extra hydrogen atom in an interstitial position near the boundary between SiO₂ (amorphous) and MoS₂ (monolayer), z = 7.7 Å into a-SiO₂ (z = 0 at interface 2), nearest bonded atoms 1 O at q = +1 and 1 Si at q = -1 by r²SCAN+rVV10 (remark: one site in one model; a metastable level in HSE06; the same calculation in HSE06 missed its lab check) → transition level above valence band of monolayer MoS2 (0/-1) 1.08 eV
cristobalite-like germanium diselenide (I4̄2d), Sr substituting for Ge (SrGe), chemical potentials referenced to the elemental phases by r²SCAN+rVV10 with HSE06 band edges (remark: not converged with the cell's size; not checked against measurements) → formation energy with Fermi level in mid gap -1.42 eV, most stable charge with Fermi level in mid gap 0.00 e
the reaction Al(CH3)2Cl* → Al(CH3)Cl* + CH3* on Al-terminated θ-CuAl2(001) precovered with 2.2 Me-amd per nm², 1.83 nm² cell, Me-amd: N,N'-dimethylacetamidinate by harmonic transition-state theory on rev-vdW-DF2 (remark: this method missed its lab check on clean surfaces' barriers; the layer has a lower arrangement that the search missed; the barrier may be too high, as the path starts above the reactants' lowest state; counts from the reactant's rearranged layer; the top may be too high, as its layer is in a higher form than the reactant's; may be too fast, as any rise to the separated fragments isn't counted) → log10 of the reaction probability per collision from the gas (300 °C, if the layer doesn't block it) -1.7
gas-phase ligand exchange Ru(CH3)Cp(CO)2 + Al(CH3)3 → Ru(CH3)2(CO)2 + Al(CH3)2Cp by transition-state theory with Eckart tunneling on PBE0-D3(BJ)//ωB97X-D3(BJ) (remark: not checked against measurements; in ωB97M-V at 300 °C it's limited by the products' separation, so only an upper bound) → log10 of the rate constant in cm³ molecule⁻¹ s⁻¹ (100 °C, high-pressure limit) -35.6, log10 of the rate constant in cm³ molecule⁻¹ s⁻¹ (200 °C, high-pressure limit) -29.6, log10 of the rate constant in cm³ molecule⁻¹ s⁻¹ (300 °C, high-pressure limit) -25.8, log10 of the rate constant in cm³ molecule⁻¹ s⁻¹ (400 °C, high-pressure limit) -23.7
HfF₄ in the amorphous phase, ligand transfer F* + SiCl(CH3)3 → Cl* + SiF(CH3)3, which hands Cl to a top Hf atom (originally bonded to 6 F), surface area of 1.39 nm² per cell by r²SCAN+rVV10 (remark: one site of one small amorphous model) → Cl-Hf distance at the transition state (a bond that the reaction forms) 2.49 Å, Si-F distance at the transition state (a bond that the reaction forms) 2.07 Å, Si-Cl distance at the transition state (a bond that the reaction breaks) 2.56 Å, F-Hf distance at the transition state (a bond that the reaction breaks) 2.01 Å, lower bound on the transition state's imaginary frequency 145 cm-1
ScF₃(100) surface at its five-coordinated site, ligand transfer F* + AlCl(CH3)2 → Cl* + AlF(CH3)2, which hands Cl to a top Sc atom (originally bonded to 5 F; already with 2 Cl in place of as many F), surface area of 1.62 nm² per cell by rev-vdW-DF2//r²SCAN+rVV10 (remark: not checked against measurements) → adsorption energy before reaction (negative if bound) -1.97 eV
cubic C (carbon) (Fd3̄m), Sn–Be defect pair (SnC–BeC), charge -1, spin 1/2, about C3v symmetry, nucleus: C with 4 C at 1.54 Å, 3.95 Å from the atom with the most spin by HSE06 → isotropic ¹³C hyperfine coupling a 12.1 MHz, axial ¹³C hyperfine coupling b (A∥ = a + 2b) 0.19 MHz, net spin on the atom (in its Voronoi cell) 0.003 electrons, net s spin on the atom (in its PAW sphere) 0.002 electrons, net p spin on the atom (in its PAW sphere) 0.001 electrons
Ga-Zn-O in the amorphous phase (Ga:Zn at. ratio 1:5), Zn atom (bonded to 4 O; 2.95 Å from the defect) at interstitial H (charge -1; as H on metal; nearest metals Zn at 1.7 Å, Zn at 1.8 Å, Zn at 2.9 Å, Zn at 3.0 Å and Ga at 3.1 Å) by r2SCAN (remark: such values missed their lab check; a learned potential made the glass; usually not the lowest form at this charge) → quadrupole coupling C_Q of ⁶⁷Zn -21.4 MHz, field-gradient asymmetry η 0.62
AlN (aluminum nitride), Sc–O defect pair (ScAl–ON), charge 0, spin 1/2, about C1 symmetry, nucleus: Al with 4 N at 1.87 to 1.91 Å, 3.0 Å from the atom with the most spin by PBEsol on HSE06 geometries (remark: the isotropic part lacks core polarization) → isotropic ²⁷Al hyperfine coupling a -0.22 MHz, axial ²⁷Al hyperfine coupling b (A∥ = a + 2b) 3.46 MHz
hafnon (hafnium orthosilicate), N–N defect pair (NO–NO), charge -1, spin 1/2, about C1 symmetry, nucleus: Hf with 2 N at 2.03 to 2.24 Å and 6 O at 2.15 to 2.36 Å, 2.24 Å from the atom with the most spin by HSE06 (remark: this charge is never the stable one; the isotropic part lacks core polarization) → isotropic ¹⁷⁷Hf hyperfine coupling a -20.1 MHz, axial ¹⁷⁷Hf hyperfine coupling b (A∥ = a + 2b) -0.59 MHz
amorphous SiO₂ with fluorine, reconstructed, one impact of a neutral 5 eV O atom, θ = 0°, impact point 0.1 Å from the uppermost Si atom, impact parameter 0.89 Å to an F at +0.8 Å and 0.10 Å to an Si at −0.4 Å relative to the top, T_s = 0 K by r²SCAN+rVV10 on r²SCAN geometries (remark: not checked against measurements; one trajectory, not a mean; a learned potential made the glass) → lasting energy change (of the relaxed slab holding the O and whatever left it, at rest, over the untouched slab and the free projectile) -1.01 eV
Ir adatom on Nb(100) by RPBE (remark: the same calculation in r2SCAN+rVV10 missed its lab check on barriers) → hopping diffusion barrier in the easiest direction 1.826 eV, barrier for exchange with a surface atom 1.507 eV
gas-phase dissociative ionization e⁻ + WCl4(OiPr)2 → WCl3(OiPr)2⁺ + Cl + 2 e⁻ by r²SCAN-D4//ωB97X-D3(BJ) (remark: not checked against measurements) → thermochemical threshold energy at 0 K 9.78 eV
a single Mo adatom on monolayer h-BN under 3% of biaxial tension by r²SCAN+rVV10 → distance to the nearest B atom (at the easiest hop's saddle) 3.01 Å, height above the clean surface's outermost atom (at the easiest hop's saddle) 2.95 Å, Bader charge (at the easiest hop's saddle) 0.07 e, magnitude of its Hirshfeld spin moment (at the easiest hop's saddle) 5.68 μB
low-density a-InGaZnO₄ (ρ = 4.75 g/cm³), mean spectrum of 8 random O atoms, melt-quench model no. 6, without defects, 1 eV smearing, energy calibration from the experimental ZnO peak position by r²SCAN with a full core hole (remark: not checked against measurements; a learned potential made the glass) → peak cross-section of the O K-edge absorption (1st of 2 peaks) 0.87 Mb, peak cross-section of the O K-edge absorption (2nd of 2 peaks) 0.71 Mb
tetragonal TaP (tantalum phosphide) (I4₁md), freestanding 0.57-nm-thick (001)-oriented thin film, 4 atomic layers thick, inequivalent surfaces, Ta-terminated top covered by an ordered fluorine overlayer at 9 atoms nm⁻², T = 300 K, current ∥ the less conductive in-plane ⟨100⟩ axis by PBEsol on rescaled r²SCAN geometries (remark: not checked against measurements) → ballistic conductance per width (Fermi level shifted by -0.2 eV) 2.74 G₀/nm, ballistic conductance per width (Fermi level shifted by -0.1 eV) 2.49 G₀/nm, ballistic conductance per width (Fermi level shifted by +0.1 eV) 2.77 G₀/nm, ballistic conductance per width (Fermi level shifted by +0.2 eV) 2.50 G₀/nm
amorphous Zr2Al2O7, reaction Zr-O + HBr → Zr-Br + H-O of one molecule with one Zr-O bond, mean over 3 typical bonds by r²SCAN+rVV10 (remark: this method missed its lab check on reaction energies; a learned potential made the glass; the search is unsure in glasses with a metal; at some sites the attacked bond doesn't fully break) → reaction energy (from the free gas and the empty glass, negative if favourable) 2.89 eV
amorphous phase of In-Ga-Zn-O with 2:1:2 cation stoichiometry, O atom (neighbours Zn at 1.88 Å (which has 4 O), Zn at 1.88 Å (4 O), In at 2.03 Å (5 O); 2.48 Å from the defect) at interstitial H (charge -1; as H on metal; nearest metals In at 1.8 Å, In at 2.0 Å, Zn at 2.4 Å, Zn at 2.7 Å and In at 3.2 Å) by HSE06 on r²SCAN geometries (remark: such values missed their lab check; a learned potential made the glass; usually not the lowest form at this charge) → quadrupole coupling C_Q of ¹⁷O 4.62 MHz, field-gradient asymmetry η 0.66
[Pt(OH)₄(H₂O)₂](aq) + C₂H₄O₂(aq) = [Pt(C₂H₃O₂)(OH)₃(H₂O)₂](aq) + H₂O, ligand, in any protonation state: acetate by r²SCAN-D4/SMD//B3LYP-D4 with no outer waters (remark: not checked against measurements, and ωB97M-V/SMD's mean absolute error on binding constants is 9.3 log units) → log10 of the equilibrium constant at 25 °C 7.4
4H-silicon carbide, O–Be defect pair (Oᵢ–Be_Si), 4H polytype, charge -1, spin 1/2, on the quasi-cubic site of Si, about Cs symmetry, nucleus: Si with 4 C at 1.81 to 1.88 Å, 1.81 Å from the atom with the most spin, mean of 2 alike by HSE06 (remark: the isotropic part lacks core polarization) → principal ²⁹Si hyperfine value (smallest in size) 34.1 MHz, principal ²⁹Si hyperfine value (middle in size) 34.8 MHz, principal ²⁹Si hyperfine value (largest in size) 37.7 MHz
the reaction Ir(hfac)(CO)2(g) + 2 HCOOH(g) → Ir(s) + CF3CHO(g) + 7 CO(g) + 1/2 H2(g) + 3 HF(g), hfac: hexafluoroacetylacetonate by ωB97M(2) with measured sublimation enthalpies (remark: the same calculation in ωB97M-V missed its lab check) → reaction enthalpy at 298 K 3.55 eV
O vacancy plus F close to the interface between Al₂O₃ and the (0001) face of GaN, amorphous Al₂O₃ on GaN(0001) (Ga face), interface no. 1, 4.8 Å from the interface into the Al₂O₃ by HSE06 (remark: one site in one model; shallow levels aren't counted) → stable charge across the gap of GaN 1 e
Si₂Cl₆* → SiCl₂SiCl₃* + Cl* on tetragonal MoSi₂(112), Si-terminated, 2.4 (CH₃)₃CN nm⁻² precoverage, in-plane cell area 1.65 nm² by harmonic transition-state theory on rev-vdW-DF2 (remark: this method missed its lab check on clean surfaces' barriers; the barrier may be too low, as DFT didn't follow the whole path; may be too fast, as any rise to the separated fragments isn't counted) → log10 of the forward rate constant in s⁻¹ (200 °C) 6.8, log10 of the forward rate constant in s⁻¹ (300 °C) 8.0, log10 of the forward rate constant in s⁻¹ (400 °C) 8.7, log10 of the reaction probability per collision from the gas (300 °C, if the layer doesn't block it) -4.9
Al(N(CH3)2)2F adsorbed on Al-terminated D023-ZrAl3(110) by RPBE//rev-vdW-DF2 (remark: the same calculation in rev-vdW-DF2 missed its lab check) → adsorption energy (negative if bound) -1.70 eV, formation energy (against Al(s), CH4(g), NH3(g), HF(g) and H2(g)) 1.28 eV
partially F-substituted H–Si(111), one H per top Si atom before 5.2 H→F exchanges per nm², one impact of a neutral 50 eV Ar atom, target at 0 K, bombarded at normal incidence, line of incidence 1.28 Å from F (1.6 Å above the surface) and 1.25 Å from Si (0.1 Å deep), depth zero at the highest host atom, negative on the vacuum side by r²SCAN molecular dynamics (remark: one trajectory, not a mean) → depth of the projectile (at 0.8 fs) -4.52 Å, depth of the projectile (at 5 fs) -3.88 Å, depth of the projectile (at 9.2 fs) -3.23 Å, depth of the projectile (at 13.4 fs) -2.59 Å, depth of the projectile (at 17.8 fs) -1.98 Å, depth of the projectile (at 22.5 fs) -1.36 Å
bare Pd(111), ordered monolayer of the amine C12H27N (R-NH2 → RNH2*, R = dodecyl), 4.36 molecules per nm², 2 per cell by BEEF-vdW on rev-vdW-DF2 geometries (remark: not checked against measurements; r2SCAN+rVV10's magnetism here may be an artefact) → reaction energy per molecule (from the uncoated surface and the gas, negative if favourable) -1.18 eV, work function of the uncoated surface 5.47 eV
H₂_i molecule in a-In-Ga-Zn-O at an In:Ga:Zn atomic ratio of 1:4:1, average over sites adjacent to voids by r²SCAN + transition-state theory (remark: a learned potential made the glass; not checked against measurements) → log10 of the lowest-barrier hop's rate per second (charge 0, H2 moves to another place, at 100 °C) -2.5, log10 of the lowest-barrier hop's rate per second (charge 0, H2 moves to another place, at 250 °C) 1.8, log10 of the lowest-barrier hop's rate per second (charge 0, H2 moves to another place, at 400 °C) 4.2
hexagonal Ru (ruthenium metal) (P6₃/mmc), substitutional W (WRu), supercell with 96 lattice sites by r2SCAN → Bader charge of W 0.88 e, shortest W-Ru distance 2.66 Å, displacement of W off the lattice site 0.00 Å, coordination number of W 12, relaxation volume 2.4 Å³, lowest principal value of the elastic dipole tensor 4.7 eV
the gas-phase dissociative ionization e⁻ + Sc(OH)(OEt)2 → Sc(OEt)2⁺ + OH + 2 e⁻ by r²SCAN-D4//ωB97X-D3(BJ) (remark: not checked against measurements) → thermochemical threshold energy at 0 K 10.77 eV
an O vacancy with added S near the interface of SiO2 on Si0.5Ge0.5(001) strained to Si, 0.3 Å into the Si0.5Ge0.5 from interface 1 by HSE06 (remark: one site in one model; not checked against measurements) → passivation reaction energy (negative if exothermic) exchanging atoms with orthorhombic S8 (Fermi level at mid-gap of Si0.5Ge0.5) -1.88 eV, passivation reaction energy (negative if exothermic) from H2S, releasing H2 (Fermi level at mid-gap of Si0.5Ge0.5) -1.46 eV
gas-phase formation of Rh(C₂H₅)F₅ and Al(C₂H₅)₂F from RhF₆ and Al(C₂H₅)₃ via ligand exchange by ωB97X-D3(BJ) → Al-F distance (new bond in the second product) 1.67 Å, Al-F Mayer bond order (new bond in the second product) 1.06, Hirshfeld charge on the Al in the second product 0.63 e
NF₃ on θ-TaN(0001) with a full NH layer in place of the next N layer, associative (non-dissociative) adsorption at 1.12 nm⁻² by r²SCAN+rVV10 (remark: an idealized termination; at best metastable, as a reacted form is lower in r2SCAN+rVV10) → shortest nonbonded distance from adsorbate F to surface H 2.57 Å, largest change in F-N bond length on adsorption 0.002 Å